DFT results

Crystal, Space group, Method, Result
orthorhombic MnOF, Pnma, r²SCAN+rVV10, density of states within about 0.4 eV of the Fermi energy 0.147 states/eV per atom; spin polarization near EF 100 %; highest spin moment of any atom 3.798 μB
hexagonal MoAl5, P6322, GGA-PBEsol, density of states within about 0.4 eV of the Fermi energy 0.201 states/eV per atom